Relaxed structures from a DFT study of an extra Ar atom in amorphous Ti35Si22N43

They can include metastable forms, forms that only their symmetry keeps from distorting, and reference structures, such as a clean host or a free molecule. Many lattices were held, and may come from another functional. Learned potentials proposed many of the starting structures, and made any amorphous part.

A cell of the glass with one added Ar atom (1 Ar, 50 N, 26 Si and 40 Ti atoms), relaxed in r2SCAN:
117
Lattice="10.9218 0.0246 -0.2011 0.0218 11.1882 -0.069 -0.2009 -0.0712 10.9122" pbc="T T T"
Ti 9.293 5.094 -0.05
N 9.427 7.172 0.044
Ti 9.74 9.055 0.084
Si 8.149 0.518 0.174
Ti 10.229 2.159 0.33
N 4.675 1.011 0.379
Ti 6.922 9.484 0.371
N 0.76 9.636 0.377
N 6.533 7.487 0.527
Ti 4.312 10.068 0.713
Ti 3.168 6.195 0.819
Ti 6.059 5.512 0.917
N 3.381 8.305 0.871
Si 1.031 0.024 1.099
N 9.049 3.487 1.132
N 1.209 6.87 1.175
N 6.13 3.335 1.272
Si 1.698 8.505 1.341
N 3.117 2.983 1.506
Ti 6.294 1.122 1.685
Si 3.647 1.365 1.744
Ti 8.226 7.332 1.757
N 2.603 0.002 1.914
Si 1.425 3.165 1.912
N 10.736 0.62 1.976
Si 0.028 5.85 1.998
N 9.212 9.231 1.995
N 5.875 10.229 1.955
Ti 9.009 11.18 2.246
N 4.389 5.718 2.294
Ti 7.747 3.663 2.53
N 7.422 5.606 2.542
Ti 4.754 3.708 2.793
N 0.867 4.585 2.806
N 10.19 6.896 3.03
N 1.207 9.013 2.959
N 4.68 1.557 3.135
Si 10.463 8.647 3.074
N 7.787 1.409 3.194
Si 5.996 9.408 3.434
N 1.327 2.235 3.536
N 7.034 8.022 3.484
Ti 4.239 6.854 3.923
Ti 2.815 10.121 3.86
Si 7.059 6.372 4.04
N 4.409 8.862 3.955
Ti 0.654 0.407 4.054
N 6.398 3.503 4.124
Si 0.349 3.594 4.125
N 9.55 3.424 4.164
Ti 6.167 1.461 4.512
Si 8.884 1.858 4.464
N 3.709 3.921 4.485
Ti 3.084 1.95 4.602
N 9.789 8.734 4.685
Si 9.891 6.95 4.781
N 6.653 10.444 4.769
N 10.02 0.648 4.921
N 5.652 6.049 5.02
N 8.377 6.226 5.169
N 2.919 6.514 5.275
Ti 7.749 8.798 5.34
N 1.362 10.056 5.306
N 3.835 0.18 5.359
N 1.196 4.027 5.542
Ti 5.408 4.081 5.596
Si 2.716 4.809 5.552
Ti 4.936 9.671 5.847
N 8.023 1.941 5.963
N 0.249 6.634 6.016
Ti 1.688 8.065 5.95
Ti 8.629 4.116 6.131
Ti 10.51 10.109 6.117
N 5.365 2.177 6.245
N 6.075 8.162 6.322
Ti 2.143 0.223 6.651
Ti 7.622 11.127 6.804
Si 4.523 0.847 6.92
Ti 9.913 1.615 6.912
Ti 7.086 6.463 6.911
Ti 4.449 6.904 6.859
Si 0.449 3.647 7.094
N 3.513 4.421 7.106
N 6.804 4.461 7.123
Si 3.003 2.681 7.469
N 5.741 10.955 7.511
Ti 6.89 2.572 7.629
Si 0.356 5.932 7.586
Si 8.766 8.496 7.59
Si 3.307 9.052 7.598
N 0.44 0.409 7.764
Si 9.176 5.662 8.273
Si 0.174 8.513 8.268
Ti 5.999 8.995 8.286
N 5.766 6.889 8.553
Si 2.239 7.306 8.6
Si 9.414 3.341 8.811
Ti 5.71 4.827 8.913
Si 8.507 1.164 8.99
Ti 1.078 2.078 9.032
Ti 2.495 4.816 9.014
Ti 10.63 10.788 9.102
N 5.688 2.675 9.236
N 2.944 2.763 9.217
Si 8.115 9.949 9.248
Ar 2.694 10.812 9.577
Ti 5.821 0.469 9.69
Ti 7.534 7.008 9.719
N 5.123 9.608 10.035
N 7.118 5.017 10.244
Ti 0.185 6.656 10.152
Ti 4.67 7.534 10.241
N 4.187 5.181 10.377
Si 0.498 4.183 10.476
N 0.579 0.933 10.61
Ti 4.35 3.008 10.645
Ti 7.268 2.976 10.619

A cell of the glass after its guest was taken out (50 N, 26 Si and 40 Ti atoms), relaxed in r2SCAN:
116
Lattice="10.9218 0.0246 -0.2011 0.0218 11.1882 -0.069 -0.2009 -0.0712 10.9122" pbc="T T T"
Ti 9.285 5.041 -0.084
N 9.457 7.125 -0.055
Si 8.073 0.668 0.078
N 1.052 9.665 0.193
Ti 10.346 2.069 0.427
Ti 7.015 9.552 0.383
N 4.563 1.031 0.452
N 6.56 7.529 0.489
Ti 4.291 10.126 0.703
Ti 3.249 6.168 0.779
Ti 6.069 5.525 0.882
N 3.464 8.263 0.865
N 8.962 3.363 1.04
N 6.068 3.374 1.238
N 1.263 6.791 1.168
Si 1.78 8.4 1.201
N 3.091 3.05 1.553
Ti 8.241 7.385 1.617
Si 1.078 10.694 1.571
Ti 6.237 1.135 1.677
N 9.143 9.288 1.73
Si 3.587 1.416 1.831
N 10.785 0.616 1.937
N 5.866 10.254 1.939
Si 1.41 3.132 1.987
Si 0.02 5.818 1.985
N 2.654 -0.003 2.1
Ti 8.938 0.033 2.252
N 4.42 5.76 2.269
Ti 7.635 3.648 2.444
N 7.481 5.629 2.459
N 1.046 9.213 2.658
Ti 4.721 3.774 2.822
N 0.8 4.553 2.864
Si 10.322 8.713 2.92
N 10.215 6.96 2.955
N 7.75 1.486 3.13
N 4.641 1.653 3.181
N 7.055 8.07 3.446
Si 5.974 9.425 3.425
N 1.401 2.239 3.604
Si 7.129 6.411 3.962
Ti 4.28 6.875 3.954
N 4.4 8.866 3.96
Ti 2.857 10.168 3.955
Ti 0.611 0.464 4.14
N 6.384 3.521 4.101
Si 0.489 3.585 4.266
Si 8.789 1.831 4.445
N 9.762 3.27 4.529
N 3.741 4.104 4.509
Ti 6.09 1.468 4.568
N 9.706 8.782 4.57
Si 9.906 7.022 4.716
N 9.831 0.494 4.794
Ti 3.123 2.082 4.767
N 6.593 10.485 4.751
N 5.745 6.086 4.939
N 8.418 6.243 5.129
N 1.289 9.998 5.207
N 3.8 0.242 5.32
N 2.938 6.686 5.326
Ti 7.712 8.844 5.335
N 1.441 3.986 5.648
Ti 5.434 4.172 5.599
Si 2.848 4.973 5.689
N 7.932 1.915 5.947
Ti 4.891 9.772 5.909
N 0.26 6.709 5.968
Ti 1.703 8.148 6.101
Ti 10.443 10.108 6.083
N 5.13 2.287 6.237
Ti 8.652 4.191 6.208
N 5.94 8.207 6.361
Ti 2.105 0.043 6.61
Ti 10.043 1.711 6.612
Ti 7.696 11.148 6.788
Ti 7.011 6.536 6.868
Si 4.418 0.919 6.975
N 6.8 4.478 7.091
Ti 4.252 7.007 7.112
Si 0.573 3.725 7.165
N 3.772 4.949 7.196
Si 0.325 5.989 7.536
N 5.806 11.144 7.481
N 0.374 0.351 7.592
Ti 6.79 2.527 7.581
Si 8.63 8.521 7.63
Si 3.218 9.364 7.899
Si 9.155 5.679 8.248
Ti 6.036 9.111 8.254
Si -0.029 8.44 8.392
N 5.723 6.925 8.574
Si 9.23 3.3 8.672
Si 2.2 7.382 8.71
Ti 5.6 4.817 8.8
Ti 0.952 2.003 8.935
Ti 2.548 4.616 8.914
Si 3.168 0.896 8.976
Si 9.233 0.923 8.965
N 5.656 2.707 9.224
Si 8.096 10.114 9.231
Ti 1.069 10.508 9.181
N 2.791 2.625 9.376
Ti 5.587 0.502 9.667
Ti 7.457 6.968 9.699
N 5.111 9.686 10.035
N -0.164 0.731 10.101
Ti 0.241 6.481 10.149
N 7.078 5.026 10.176
Ti 4.713 7.689 10.215
N 4.122 5.08 10.346
Si 0.402 4.025 10.358
Ti 7.221 3.022 10.543
Ti 9.716 8.898 10.621
Ti 4.315 3.036 10.673

A cell of the glass with one added Ar atom (1 Ar, 50 N, 26 Si and 40 Ti atoms), relaxed in r2SCAN:
117
Lattice="10.9218 0.0246 -0.2011 0.0218 11.1882 -0.069 -0.2009 -0.0712 10.9122" pbc="T T T"
Ti 9.296 5.041 -0.171
Ti 9.927 8.995 -0.217
N 9.485 7.14 -0.131
Si 8.061 0.642 0.09
Ti 10.313 2.119 0.287
N 0.95 9.625 0.273
N 4.55 1.066 0.434
Ti 6.989 9.532 0.359
N 6.6 7.517 0.498
Ti 4.25 10.122 0.686
Ti 3.239 6.198 0.831
Ti 6.07 5.544 0.888
N 3.417 8.3 0.912
N 8.947 3.339 0.982
Si 1.061 -0.004 1.084
N 1.164 6.839 1.074
N 6.063 3.38 1.254
Si 1.718 8.474 1.312
N 3.014 3.095 1.637
Ti 8.312 7.356 1.605
Ti 6.212 1.105 1.665
Si 10.806 5.857 1.705
Si 3.546 1.453 1.796
N 9.201 9.263 1.753
N 10.747 0.646 1.911
N 5.813 10.227 1.919
N 2.564 0.054 2.005
Si 1.308 3.156 2.054
Ti 8.963 0.007 2.188
N 4.506 5.773 2.297
N 7.513 5.61 2.44
Ti 7.706 3.678 2.483
Ti 4.697 3.798 2.845
N 0.499 4.502 2.853
N 10.159 6.968 2.931
N 1.145 9.085 2.874
Si 10.397 8.718 2.96
N 4.588 1.648 3.15
N 7.587 1.211 3.152
N 7.051 8.06 3.434
Si 5.942 9.4 3.412
Ar 2.061 6.444 3.493
N 1.224 2.323 3.707
N 9.165 3.28 3.876
Si 7.193 6.402 3.934
Ti 2.788 10.128 3.89
Ti 0.616 0.399 4.014
N 4.379 8.846 3.984
N 6.355 3.435 4.082
Ti 4.356 6.837 4.125
Si -0.045 3.499 4.173
Si 8.652 1.718 4.394
Ti 5.944 1.389 4.523
N 3.714 4.178 4.643
N 9.742 8.771 4.603
Si 9.962 7.004 4.715
N 9.904 0.592 4.785
Ti 3.023 2.123 4.778
N 6.55 10.445 4.76
N 5.868 6.024 4.943
N 8.48 6.215 5.096
N 3.808 0.288 5.325
Ti 7.713 8.841 5.297
N 1.315 10.056 5.295
Ti 5.491 4.15 5.597
N 10.78 3.631 5.704
N 3.145 6.699 5.719
N 0.396 6.644 5.869
Ti 4.865 9.737 5.907
N 8 1.915 5.973
Ti 8.663 4.083 5.978
Si 2.964 4.936 6.035
Ti 10.464 10.135 6.068
Ti 1.756 8.219 6.184
N 5.231 2.262 6.269
N 5.944 8.18 6.37
Ti 2.062 0.23 6.66
Ti 10.107 1.703 6.691
Si 1.372 3.255 6.739
Ti 7.622 -0.021 6.847
Ti 7.1 6.53 6.836
Si 4.465 0.904 6.949
N 6.931 4.486 7.072
Ti 4.336 7.11 7.254
N 4.082 4.941 7.387
Si 0.605 5.913 7.421
N 5.773 11.041 7.469
Ti 6.835 2.584 7.592
Si 8.638 8.558 7.566
N 0.274 0.29 7.758
Si 3.243 9.426 7.952
Si 9.318 5.675 8.099
Si -0.019 8.373 8.308
Ti 6.073 9.102 8.291
N 5.815 6.95 8.627
Si 9.559 3.365 8.664
Ti 5.613 4.857 8.774
Si 2.236 7.452 8.78
Si 3.234 0.959 8.902
Si 8.579 1.252 8.905
Ti 2.594 4.638 8.892
Ti 0.986 2.024 8.999
N 5.648 2.747 9.216
Si 8.204 10.126 9.215
Ti 1.159 10.429 9.181
N 2.827 2.65 9.391
Ti 5.624 0.525 9.646
Ti 7.532 6.959 9.691
Ti 0.265 6.507 10.099
N 5.128 9.679 10.052
N 7.133 5.026 10.174
Ti 4.727 7.647 10.284
Si 0.489 4.062 10.433
N 4.169 5.148 10.384
N 0.687 0.812 10.537
Ti 7.186 3.065 10.562
Ti 4.325 3.07 10.673

A cell of the glass with one added Ar atom (1 Ar, 50 N, 26 Si and 40 Ti atoms), relaxed in r2SCAN:
117
Lattice="11.4651 0.0231 -0.1139 0.0274 11.0748 -0.0716 -0.1102 -0.068 10.8842" pbc="T T T"
N 1.658 0.424 0.047
N 7.249 4.948 0.045
Ti 4.035 6.799 -0.042
Si 7.388 2.034 0.145
N 4.075 3.108 0.115
Si 6.611 6.6 0.15
N 7.036 9.784 0.137
Ti 10.7 8.063 0.414
N 4.619 0.15 0.616
Ti 2.702 4.356 0.771
Ti 2.946 1.564 0.888
Ti 5.613 4.173 0.908
Si 6.329 0.073 1.001
N 3.705 8.47 1.026
Ti 0.393 10.375 0.972
Si 9.496 2.286 1.077
Ti 8.136 8.422 1.143
N 9.729 9.939 1.169
Ti 8.764 5.215 1.334
N 1.476 2.889 1.54
N 4.056 5.669 1.729
N 9.502 6.995 1.813
Ti 0.059 4.242 2.002
Ti 2.106 7.611 2.03
N 0.421 8.578 2.125
Ti 5.283 7.401 2.241
Ti 3.685 10.144 2.199
N 9.104 1.402 2.644
Si 9.898 10.927 2.585
N 6.388 0.077 2.754
N 3.145 1.046 2.777
N 7.146 8.265 2.774
N 0.167 0.138 2.893
N 5.417 3.518 2.944
N 0.757 5.943 2.868
N 8.157 4.714 3.108
Ti 1.29 1.821 3.213
Si 4.486 4.96 3.251
Ti 10.808 7.338 3.253
Ti 4.948 1.594 3.382
Ti 9.318 3.163 3.481
N 4.809 9.099 3.494
Si 6.473 9.595 3.534
N 11.254 3.438 3.697
Ti 7.861 6.569 3.73
Ti 1.162 9.617 3.721
N 5.63 6.116 3.921
N 9.062 10.228 3.876
N 2.524 7.367 4.039
N 3.08 4.601 4.106
Si 1.86 5.788 4.196
Ti 7.733 0.689 4.297
Ti 6.775 3.993 4.439
Si 3.583 8.515 4.625
N 2.822 10.053 4.848
N 8.048 2.571 4.915
N 9.451 6.966 4.902
Ar 10.675 0.991 5.101
N 11.361 8.866 5.052
N 4.291 1.457 5.219
N 6.88 9.997 5.153
N 1.624 2.387 5.397
Si 0.366 3.617 5.418
Ti 8.99 9.066 5.394
Ti 4.873 10.561 5.37
Ti 3.464 3.228 5.571
Si 5.83 6.842 5.554
N 0.971 5.309 5.674
N 5.468 3.703 5.894
N 4.62 8.106 5.912
Ti 2.531 0.646 6.082
Ti 11.167 7.141 6.144
N 10.669 3.313 6.534
Ti 8.315 6.376 6.528
Si 11.265 9.838 6.544
Ti 5.583 1.873 6.786
Ti 8.682 2.708 6.763
Si 5.079 5.075 6.809
N 1.061 10.938 7.004
N 3.392 4.783 7.107
Ti 7.003 10.254 7.148
Si 1.896 5.552 7.209
N 8.235 4.502 7.34
N 1.893 7.225 7.445
N 8.166 8.404 7.381
Ti 11.386 1.612 7.47
Si 9.293 0.09 7.614
N 10.007 6.491 7.7
Ti 3.925 8.233 7.77
N 11.203 8.694 7.844
Si 4.534 10.957 7.899
Si 3.287 2.018 8.146
Ti 10.194 4.59 8.053
Si 9.601 8.055 8.339
N 0.86 4.8 8.398
N 5.73 4.921 8.393
N 5.504 9.571 8.545
Si 7.281 1.344 8.657
Si 1.204 8.084 8.788
Si 5.477 6.59 8.9
Ti 2.035 11.003 8.893
Si 1.395 3.154 8.984
Ti 7.339 3.947 9.158
N 2.57 9.059 9.185
Si 9.519 2.155 9.288
Ti 4.011 4.217 9.252
Ti 7.005 8.497 9.324
Si 10.946 11.031 9.291
N 9.079 8.402 9.946
Ti 4.974 1.604 10.012
N 2.628 5.49 10.111
Si 0.868 5.553 10.055
N 0.535 7.257 10.151
Ti 4.254 9.57 10.212
Ti 8.789 10.649 10.357
Si 10.326 4.318 10.511
Ti 0.176 2.019 10.834

A cell of the glass with one added Ar atom (1 Ar, 50 N, 26 Si and 40 Ti atoms), relaxed in r2SCAN:
117
Lattice="11.4651 0.0231 -0.1139 0.0274 11.0748 -0.0716 -0.1102 -0.068 10.8842" pbc="T T T"
N 1.672 0.477 0.005
N 7.276 4.917 0.041
Ti 4.065 6.745 0.021
Si 7.378 2.014 0.147
Si 6.641 6.573 0.141
N 7.075 9.799 0.127
N 4.042 3.096 0.191
Ti 10.696 7.976 0.477
N 4.6 0.14 0.579
Ti 2.934 1.573 0.942
Ti 5.629 4.12 0.912
Ti 0.431 10.368 0.909
Si 6.314 0.065 0.974
Ti 2.713 4.418 0.999
N 3.691 8.435 1.032
Si 9.476 2.244 1.07
Ti 8.109 8.388 1.126
N 9.772 9.9 1.099
Ti 8.775 5.268 1.352
N 1.457 2.84 1.551
N 4.251 5.587 1.762
N 9.476 7.032 1.903
Ti 0.086 4.198 2.003
Ti 2.057 7.635 2.012
N 0.404 8.596 2.14
Ti 3.765 10.138 2.165
Ti 5.287 7.372 2.288
N 1.324 5.657 2.421
Si 9.913 10.898 2.503
N 9.047 1.318 2.645
N 6.332 0.045 2.73
N 7.089 8.262 2.749
N 0.155 0.182 2.775
N 3.173 0.999 2.815
N 5.518 3.458 2.992
N 8.18 4.728 3.13
Ti 1.289 1.762 3.296
Si 4.606 4.898 3.308
Ti 9.273 3.135 3.44
Ti 10.265 8.213 3.403
Ti 4.964 1.566 3.466
N 4.784 9.068 3.515
Si 6.43 9.588 3.523
N 11.178 3.487 3.676
Ti 7.842 6.563 3.729
Ti 1.222 9.744 3.726
N 9.206 9.969 3.75
Si 1.969 5.714 4.04
N 5.696 6.106 3.964
N 2.527 7.334 3.982
N 3.208 4.559 4.168
Ti 7.764 0.654 4.257
Ti 6.841 3.991 4.514
Si 3.566 8.467 4.631
N 8.032 2.499 4.936
N 9.367 7.125 4.946
N 2.837 9.986 4.927
Ar 10.637 0.973 5.038
N 11.418 8.958 5.093
N 6.897 9.993 5.142
N 4.275 1.402 5.336
N 1.585 2.429 5.324
Si 0.338 3.669 5.371
Ti 4.866 10.505 5.424
N 0.969 5.365 5.54
Ti 8.816 9.135 5.519
Si 5.845 6.832 5.599
Ti 3.458 3.201 5.663
Ti 2.412 0.631 5.879
N 5.471 3.689 5.92
N 4.62 8.084 5.915
Ti 11.104 7.178 6.022
N 10.67 3.346 6.507
Ti 8.3 6.386 6.545
Si 11.277 9.889 6.575
Ti 5.643 1.887 6.796
Ti 8.683 2.695 6.773
Si 5.054 5.07 6.821
N 1.083 10.983 7.022
N 3.367 4.792 7.1
Si 1.889 5.592 7.125
Ti 6.981 10.248 7.196
N 8.205 4.498 7.336
Ti 11.368 1.643 7.435
N 1.945 7.248 7.445
N 8.143 8.388 7.452
Si 9.296 0.088 7.591
N 10.031 6.494 7.649
Ti 3.903 8.238 7.763
N 11.196 8.698 7.824
Si 4.559 10.952 7.942
Ti 10.167 4.592 8.036
Si 3.265 2.036 8.105
N 0.881 4.837 8.341
N 5.668 4.913 8.416
Si 9.621 8.032 8.355
N 5.512 9.557 8.593
Si 7.297 1.334 8.677
Si 1.194 8.095 8.762
Ti 2.006 -0.044 8.934
Si 1.352 3.159 8.914
Si 5.413 6.582 8.928
Ti 7.239 3.926 9.145
N 2.531 9.097 9.169
Si 10.912 0.006 9.347
Si 9.523 2.211 9.292
Ti 3.96 4.195 9.326
Ti 7.017 8.465 9.334
Ti 4.958 1.629 10.009
Si 0.849 5.588 9.979
N 9.101 8.345 9.962
N 0.545 7.284 10.138
Ti 4.208 9.55 10.19
N 2.552 5.453 10.305
Ti 8.787 10.621 10.34
Si 10.421 4.42 10.527
Ti 0.17 2.041 10.828

A cell of the glass after its guest was taken out (50 N, 26 Si and 40 Ti atoms), relaxed in r2SCAN:
116
Lattice="11.4651 0.0231 -0.1139 0.0274 11.0748 -0.0716 -0.1102 -0.068 10.8842" pbc="T T T"
N 1.688 0.434 0.007
N 7.276 4.921 0.045
Ti 4.044 6.741 0.015
Si 6.632 6.576 0.14
Si 7.403 2.009 0.156
N 4.042 3.088 0.196
N 7.115 9.805 0.165
Ti 10.714 8.024 0.486
N 4.624 0.136 0.59
Ti 5.628 4.12 0.91
Si 6.334 0.063 1.005
Ti 2.935 1.562 0.951
Ti 2.705 4.412 1.001
N 3.675 8.434 1.025
Ti 0.41 10.437 0.95
Si 9.505 2.192 1.097
Ti 8.079 8.335 1.151
N 9.78 9.923 1.236
Ti 8.779 5.259 1.359
N 1.449 2.824 1.529
N 4.247 5.582 1.762
N 9.507 7.03 1.859
Ti 0.073 4.178 1.966
Ti 2.068 7.613 2.01
N 0.438 8.616 2.131
Ti 3.769 10.128 2.17
Ti 5.327 7.36 2.266
N 1.314 5.642 2.412
N 9.063 1.326 2.713
Si 9.957 10.932 2.651
N 6.361 0.062 2.767
N 3.181 1.003 2.823
N 7.155 8.281 2.827
N 0.166 0.203 2.925
N 5.523 3.456 2.991
N 8.206 4.726 3.143
Ti 1.261 1.786 3.314
Si 4.598 4.893 3.307
Ti 10.261 8.244 3.413
Ti 4.955 1.567 3.482
Ti 9.298 3.122 3.478
N 4.793 9.042 3.49
Si 6.419 9.602 3.534
N 11.209 3.427 3.648
Ti 1.239 9.72 3.734
Ti 7.844 6.55 3.763
N 9.277 10.01 3.902
Si 1.964 5.697 4.028
N 5.696 6.097 3.966
N 2.548 7.309 3.966
N 3.197 4.53 4.159
Ti 7.829 0.639 4.358
Ti 6.835 4.006 4.506
Si 3.58 8.447 4.615
N 8.012 2.51 4.931
N 2.867 9.978 4.9
N 9.364 7.147 4.962
N 0.097 8.867 5.16
N 6.846 9.996 5.164
Si 0.322 3.648 5.346
N 4.271 1.4 5.357
N 1.537 2.394 5.363
Ti 4.849 10.501 5.442
N 0.96 5.348 5.523
Ti 8.66 9.105 5.54
Si 5.846 6.833 5.599
Ti 3.452 3.193 5.682
Ti 2.392 0.622 5.836
N 5.465 3.686 5.924
N 4.617 8.079 5.913
Ti 11.108 7.183 6
N 10.633 3.343 6.44
Si 11.275 9.911 6.446
Ti 8.293 6.386 6.575
Ti 8.69 2.691 6.739
Ti 5.635 1.895 6.829
Si 5.06 5.069 6.827
N 1.084 10.981 6.975
N 3.369 4.805 7.095
Si 1.88 5.587 7.11
Si 9.326 0.141 7.175
Ti 6.957 10.28 7.215
Ti 11.387 1.637 7.311
N 8.204 4.512 7.345
N 1.912 7.243 7.423
N 8.12 8.408 7.49
N 10.03 6.523 7.661
Ti 3.879 8.252 7.763
N 11.174 8.759 7.772
Ti 10.161 4.602 7.998
Si 4.54 10.947 7.958
Si 3.261 2.031 8.116
N 0.874 4.824 8.322
N 5.668 4.918 8.427
Si 9.624 8.076 8.355
N 5.502 9.575 8.64
Si 7.353 1.318 8.685
Si 1.156 8.105 8.723
Ti 1.977 -0.046 8.92
Si 1.331 3.144 8.89
Si 5.404 6.597 8.925
Ti 7.248 3.922 9.149
N 2.496 9.098 9.141
Si 10.789 0.027 9.209
Si 9.562 2.233 9.249
Ti 3.963 4.191 9.329
Ti 7.015 8.488 9.361
Ti 4.975 1.629 10.025
Si 0.825 5.587 9.959
N 9.126 8.426 9.971
N 0.503 7.285 10.098
Ti 4.158 9.554 10.197
N 2.53 5.444 10.302
Si 10.399 4.373 10.491
Ti 8.855 10.594 10.467
Ti 0.185 2.009 10.805

A cell of the glass after its guest was taken out (50 N, 26 Si and 40 Ti atoms), relaxed in r2SCAN:
116
Lattice="11.4651 0.0231 -0.1139 0.0274 11.0748 -0.0716 -0.1102 -0.068 10.8842" pbc="T T T"
N 1.681 0.396 0.016
Ti 4.035 6.765 -0.011
N 7.278 4.938 0.05
Si 6.626 6.587 0.136
Si 7.414 2.023 0.15
N 4.069 3.112 0.183
N 7.11 9.802 0.165
Ti 10.725 8.027 0.502
N 4.636 0.141 0.594
Ti 2.945 1.574 0.882
Ti 5.631 4.14 0.903
Si 6.346 0.064 1.008
Ti 2.7 4.43 0.982
N 3.68 8.454 1.026
Ti 0.405 10.451 0.968
Si 9.515 2.192 1.116
Ti 8.086 8.338 1.142
N 9.798 9.948 1.266
Ti 8.783 5.248 1.369
N 1.459 2.834 1.498
N 4.237 5.62 1.745
Ti 0.075 4.193 1.94
N 9.504 7.022 1.851
Ti 2.079 7.599 1.996
N 0.433 8.597 2.146
Ti 5.327 7.39 2.245
Ti 3.734 10.15 2.18
N 1.315 5.652 2.415
N 9.109 1.332 2.735
Si 9.992 10.934 2.702
N 6.395 0.071 2.768
N 3.182 1.057 2.769
N 7.164 8.292 2.826
N 0.215 0.17 3.038
N 5.528 3.496 2.973
Ti 1.302 1.812 3.234
N 8.221 4.731 3.162
Si 4.606 4.933 3.284
Ti 4.983 1.595 3.398
Ti 10.238 8.23 3.434
Ti 9.332 3.133 3.498
N 4.788 9.069 3.489
Si 6.424 9.609 3.532
N 11.259 3.414 3.63
Ti 1.224 9.629 3.728
Ti 7.832 6.553 3.77
N 9.284 10.009 3.93
Si 1.952 5.721 4.035
N 5.691 6.13 3.957
N 2.508 7.348 3.984
N 3.207 4.576 4.14
Ti 7.855 0.637 4.362
Ti 6.837 4.008 4.512
Si 3.565 8.483 4.616
N 8.018 2.512 4.914
N 2.849 10.039 4.881
N 9.343 7.139 4.984
N 4.322 1.44 5.231
N 0.085 8.827 5.182
N 6.846 10.006 5.161
N 1.605 2.366 5.335
Si 0.358 3.601 5.341
Ti 4.847 10.527 5.401
N 0.964 5.324 5.529
Ti 3.468 3.212 5.596
Si 5.824 6.844 5.6
Ti 8.651 9.107 5.565
N 5.471 3.687 5.92
N 4.591 8.087 5.915
Ti 11.093 7.152 6.02
Ti 2.52 0.641 6.057
N 10.642 3.301 6.418
Si 11.243 9.881 6.459
Ti 8.272 6.386 6.586
Ti 8.676 2.68 6.733
Ti 5.567 1.869 6.816
Si 5.059 5.061 6.826
N 1.027 10.98 6.941
N 3.367 4.778 7.084
Si 1.878 5.564 7.115
Si 9.283 0.133 7.195
Ti 6.918 10.287 7.212
Ti 11.347 1.602 7.334
N 8.212 4.5 7.325
N 1.898 7.22 7.438
N 8.111 8.417 7.511
N 10.008 6.518 7.685
Ti 3.859 8.229 7.772
N 11.166 8.748 7.802
Si 4.483 10.938 7.914
Ti 10.17 4.589 7.979
Si 3.281 2.017 8.15
N 0.867 4.795 8.323
N 5.681 4.912 8.423
Si 9.61 8.071 8.382
N 5.472 9.586 8.639
Si 7.328 1.331 8.664
Si 1.147 8.08 8.744
Si 1.338 3.118 8.89
Si 5.419 6.592 8.912
Ti 1.982 11.019 8.87
Ti 7.304 3.941 9.15
Si 10.757 -0.002 9.215
N 2.487 9.076 9.155
Si 9.542 2.211 9.256
Ti 3.968 4.198 9.32
Ti 7.001 8.494 9.361
Ti 4.99 1.606 10.027
Si 0.823 5.548 9.973
N 9.118 8.426 9.999
N 0.499 7.251 10.119
Ti 4.147 9.564 10.2
N 2.547 5.441 10.262
Si 10.354 4.335 10.469
Ti 8.849 10.619 10.512
Ti 0.178 1.989 10.801

A cell of the glass with one added Ar atom (1 Ar, 50 N, 26 Si and 40 Ti atoms), relaxed in r2SCAN:
117
Lattice="11.4651 0.0231 -0.1139 0.0274 11.0748 -0.0716 -0.1102 -0.068 10.8842" pbc="T T T"
Ti 4.049 6.708 -0.016
Si 7.27 2.131 0.133
N 7.294 4.921 0.066
N 7.044 9.819 0.139
N 3.977 3.033 0.192
Si 6.644 6.577 0.155
Ti 10.732 8.168 0.452
N 4.546 0.101 0.663
Ti 2.654 1.327 0.793
Ti 5.595 4.185 0.88
Ti 2.69 4.285 0.908
Si 6.297 0.059 1.049
N 3.721 8.396 0.985
Ti 8.155 8.451 1.134
Si 9.372 2.458 1.233
N 9.665 10.012 1.189
Ti 0.385 10.517 1.187
Ti 8.721 5.221 1.459
N 1.397 2.799 1.573
N 4.079 5.638 1.767
N 9.543 7.061 1.867
Ti -0.01 4.209 2.032
Ti 2.118 7.557 2.055
Ti 3.725 10.023 2.057
Ti 5.326 7.4 2.245
N 0.502 8.66 2.151
N 2.097 0.005 2.269
N 8.92 1.439 2.747
Ti 6.927 2.111 2.66
N 7.13 8.301 2.734
Si 9.707 10.946 2.651
N 6.477 0.058 2.813
N 0.827 5.914 2.841
N 5.805 3.798 2.873
N 11.3 0.235 3.05
Ar 3.999 1.813 3.075
Ti 1 1.711 3.303
Si 4.615 4.995 3.298
Ti 10.912 7.399 3.277
N 8.397 4.862 3.364
N 4.808 9.12 3.49
Si 6.478 9.6 3.557
Ti 9.287 3.161 3.736
N 11.217 3.432 3.697
Ti 7.976 6.712 3.731
Ti 1.232 9.837 3.683
N 9.042 10.092 3.916
N 5.684 6.224 3.973
N 2.612 7.301 4.005
N 3.198 4.552 4.132
Si 1.95 5.722 4.17
Ti 6.878 4.256 4.585
Si 3.599 8.5 4.609
Ti 7.842 0.491 4.689
N 7.564 2.439 4.905
N 2.861 10.011 4.938
N 9.523 7.014 4.95
N -0.014 8.835 5.147
N 6.829 9.86 5.223
N 1.574 2.353 5.271
Si 0.369 3.604 5.384
Ti 8.941 9.009 5.43
Ti 4.87 10.521 5.463
N 1.008 5.286 5.643
Si 5.865 6.899 5.613
N 4.281 1.317 5.689
Ti 3.468 3.19 5.746
N 5.371 3.779 5.829
Ti 2.388 0.628 5.874
N 4.63 8.144 5.928
Ti 11.203 7.156 6.121
Ti 5.95 1.972 6.436
Si 11.278 9.893 6.449
N 10.649 3.295 6.452
Ti 8.338 6.381 6.551
Ti 8.694 2.671 6.667
Si 5.025 5.116 6.839
N 1.066 10.969 6.95
Si 9.322 0.136 7.098
N 8.187 4.511 7.2
N 3.357 4.788 7.169
Si 1.864 5.549 7.206
Ti 7.084 10.172 7.211
Ti 11.34 1.575 7.387
N 1.896 7.219 7.442
N 8.2 8.376 7.409
N 10.036 6.486 7.709
Ti 3.943 8.19 7.774
N 11.204 8.741 7.774
Si 4.715 10.982 7.94
Ti 10.143 4.553 8.028
Si 3.171 2.086 8.091
Si 9.653 8.059 8.342
N 0.824 4.825 8.399
N 5.677 4.838 8.409
N 5.531 9.493 8.557
Si 7.246 1.271 8.696
Si 1.203 8.129 8.741
Ti 2.135 11.016 8.735
Si 5.469 6.525 8.922
Si 1.279 3.166 8.964
Ti 7.349 3.967 9.124
N 2.588 9.113 9.108
Si 9.416 2.162 9.236
Ti 3.928 4.184 9.298
Ti 7.039 8.453 9.331
Si 11.137 0.028 9.485
N 9.126 8.457 9.941
Ti 4.804 1.544 10.047
Si 0.795 5.611 10.038
N 0.534 7.335 10.126
Ti 4.304 9.524 10.19
Ti 8.811 10.605 10.239
N 2.523 5.441 10.271
Si 10.269 4.495 10.524
N 1.153 0.4 10.62
Ti 0.007 2.184 10.851
